{"formula": "La₃ONS₂", "sg": "C2/m, No. 12", "case": "N(S) defect, Wyck. 4i, x/a = 0.21, y/b = 0, z/c = 0.16", "xc": "r2SCAN with HSE06 band edges", "remark": "further charges may be stable", "unpaired electrons (charge 0)": 1, "unpaired electrons (charge -1)": 0.00}
{"formula": "AlVO₄ (aluminum orthovanadate)", "sg": "C2/m, No. 12", "case": "Alᵢ defect", "xc": "r2SCAN with HSE06 band edges", "unpaired electrons (charge +3)": 0.00, "unpaired electrons (charge +2)": 1, "unpaired electrons (charge +1)": 2, "unpaired electrons (charge 0)": 1}
{"formula": "MgGeTeO₆", "sg": "P3̄1c, No. 163", "case": "Hᵢ defect", "xc": "r2SCAN with HSE06 band edges", "remark": "further charges may be stable", "unpaired electrons (charge +1)": 0.00, "unpaired electrons (charge 0)": 1}
{"formula": "ZnHgTe₂", "sg": "P4̄m2, No. 115", "case": "Teᵢ defect", "xc": "r2SCAN+rVV10 with HSE06 band edges", "unpaired electrons (charge +1)": 1, "unpaired electrons (charge 0)": 0.00}
{"formula": "InCuSrS₃", "sg": "P2₁/m, No. 11", "case": "La(Sr) defect", "xc": "r2SCAN with HSE06 band edges", "remark": "further charges may be stable", "unpaired electrons (charge +1)": 0.00, "unpaired electrons (charge 0)": 1}
{"formula": "Hg₂CuBS₄", "sg": "I4̄, No. 82", "case": "Mn(Cu) defect", "xc": "r2SCAN with HSE06 band edges", "remark": "further charges may be stable", "unpaired electrons (charge +1)": 5}
{"formula": "Al₄C₂SeS", "sg": "I4̄, No. 82", "case": "N(Se) defect", "xc": "r2SCAN with HSE06 band edges", "remark": "further charges may be stable", "unpaired electrons (charge 0)": 1, "unpaired electrons (charge -1)": 0.00}
{"formula": "Ca2ZrO4", "sg": "Pbam", "case": "Ca on Zr's site", "xc": "r2SCAN with HSE06 band edges", "remark": "further charges may be stable", "unpaired electrons (charge -1)": 1, "unpaired electrons (charge -2)": 0.00}